transition-state theory on rev-vdW-DF2//r2SCAN+rVV10 gives the reaction Et2S → C4H9S* + H* (by C-H scission; Et2S = diethyl sulfide) on bare Mo(110) (1.12 nm² cell, gas at 10 Pa) (remark: this method missed its lab check on sticking probabilities) an Arrhenius activation energy referenced to the adsorbed state at 250 °C of 0.47 eV, a log10 of the forward rate constant from the adsorbed state (s⁻¹) at 250 °C of 8.4, a log10(k_rev/s⁻¹) at 250 °C of 3.6 and a log10 γ (γ = reaction probability per collision) at 250 °C of 0.0. HSE06 (partly with r2SCAN force constants) + T-matrix and Boltzmann transport predicts that Hf on B's site in zinc-blende BP [F-43m] (charge +1, Hf relaxed off the site, no free-carrier scattering, 1e20 defects/cm³) (remark: the same calculation in r2SCAN missed its lab check on dopants that give free carriers; from a small supercell, whose images affect the defect strongly) has an average rate of phonon scattering by defects at 1.5 THz from bond-stiffness changes alone of 0.15 ns⁻¹, an average rate of phonon scattering by defects at 2 THz from bond-stiffness changes alone of 0.48 ns⁻¹, an average rate of phonon scattering by defects at 3 THz from bond-stiffness changes alone of 2.7 ns⁻¹, an average rate of phonon scattering by defects at 4 THz from bond-stiffness changes alone of 10 ns⁻¹, an average rate of phonon scattering by defects at 6 THz from bond-stiffness changes alone of 170 ns⁻¹ and an average rate of phonon scattering by defects at 8 THz from bond-stiffness changes alone of 170 ns⁻¹. PBEsol + Boltzmann transport with a constant mean free path gives Zr5AlSn3 [P63/mcm] (r2SCAN structure) (remark: the same calculation in r2SCAN missed its lab check; so anisotropic that a polycrystal's value can lie far from the mean) an apparent Hall density at T = 295 K based on the magnitude of the average RH of 2.07 ×10²² cm⁻³ and a ratio of Hall mobility to mean free path (in nm) at 295 K of 1.38 cm2/V·s. RPBE + Boltzmann transport with electron-phonon scattering gives intermetallic Pd3In [Pm-3m, no. 221] (remark: the same calculation in r2SCAN missed its lab check on Hall coefficients for a constant mean free path) a normal Hall coefficient at 295 K (low field, negative for n-type conduction) of -0.440 ×10⁻¹⁰ m³/C and a phonon-limited Hall mobility μH at 295 K of 3.6 cm2/V·s. ωB97M-V//r2SCAN+rVV10 predicts that HF adsorbed on aminated monoclinic HfO2(001), with 3.8 bridging NH2 and 3.8 bridging OH per nm² (coverage 0.95 per nm², reacted: split into F (on Hf) and H (on N), 1 F-H bond opened) (remark: not checked against measurements; the surface is metastable, as it has a lower form; other products may be lower) has a reactive adsorption energy E_ads vs. gas-phase adsorbate (more negative = stronger binding) of -2.14 eV. binary-encounter-Bethe (BEB) theory on Hartree-Fock orbitals with an ωB97M-V threshold gives gaseous MoCl(PMe3)2 (name: chlorobis(trimethylphosphine)molybdenum) (remark: not checked against measurements; Hartree-Fock's electronic state may differ from DFT's) a total cross section for ionization by electron impact at 8 eV of 0.679 Å², a total cross section for ionization by electron impact at 10 eV of 1.62 Å², a total cross section for ionization by electron impact at 12 eV of 3.23 Å², a total cross section for ionization by electron impact at 15 eV of 6.74 Å², a total cross section for ionization by electron impact at 20 eV of 14.1 Å² and a total cross section for ionization by electron impact at 30 eV of 24.5 Å². RPBE//rev-vdW-DF2 predicts that SiI3CH3(a) → SiI2CH3(a) + I(a) on the Si-terminated (111) face of TiSi2, Strukturbericht C54 has a transition-state energy relative to the gas-phase reactant of 0.76 eV. GGA-PBEsol predicts that the ferroelectric orthorhombic phase of ZrO2 with 6.25% Ge on cation sites, the dopants filling neighbouring cation layers perpendicular to [010] one after another (Zr30Ge2O64 supercell, cell shape and volume relaxed to zero stress) (remark: not checked against measurements) has a direction-averaged optical permittivity of 5.45. HSE06 (relaxed in HSE06) predicts that missing oxygen atom in amorphous Ga-Zn oxide with an Ga-to-Zn atomic ratio of 2:1 (realization no. 7 of the 168-atom cell, electron chemical potential at the CBM, atomic reference ½O2) (remark: a learned potential made the glass; not checked against measurements; corrected for the glass's own relaxation) has a lowest defect formation energy over all sites, charge state +2 of 3.00 eV. rev-vdW-DF2 predicts that SiN adsorbed on IrAl(110) exposing both Al and Ir atoms has a minimum bond length from adsorbed-species nitrogen to surface aluminum of 1.97 Å, a minimum bond length from adsorbed-species nitrogen to surface iridium of 2.25 Å, a minimum bond length from adsorbed-species silicon to surface iridium of 2.44 Å, a minimum bond length from adsorbed-species silicon to surface aluminum of 2.68 Å and a N-Si bond length of the adsorbed species of 1.77 Å. HSE06 ΔSCF on r2SCAN+rVV10 geometries predicts that a surface O atom (bonded to H and Zr, and to Hf of the adsorbate; 1.0 Å above the adsorbate-free surface's top heavy atom) beside reacted HfCp(NMe2)3 (turned into C11H24HfN3 (with H from the slab, on O)) on hydroxylated m-ZrO2(-111) slab with 4.5 bridge-bonded OH per nm² of surface (areal coverage of 0.75 per square nanometer) (remark: its lab check passed, but had no case like this; other products may be lower) has an O 1s core-electron binding energy (CEBE) from the adsorbate-free substrate's vacuum level on a scale anchored to one measured line of 536.12 eV and an O 1s core-level shift with respect to the substrate line of 1.48 eV. r2SCAN+rVV10 predicts that monoclinic (P21/c) HfO2 with Y on 6.25% of the cation sites and Nb on 6.25% of the cation sites (stress-free, one quasi-random Hf28Y2Nb2O64 cell) (remark: not checked against measurements) has a shortest edge length of the pseudo-cubic unit cell of 5.100 Å, an intermediate pseudocubic lattice parameter of 5.196 Å and a max(apc, bpc, cpc) of 5.266 Å.